Calculated properties

P on N's site in wurtzite AlN [P63mc] (net spin 0 μB at charge +2 and 1 μB at charge +1, in a metastable form at charge +2) was studied in DD-r²SCAN, where its configuration-coordinate difference ΔQ between the q = +2 and q = +1 equilibrium geometries equals 6.04 amu^½ Å and its largest shift in atomic position between the relaxed +2 and +1 charge states equals 0.77 Å.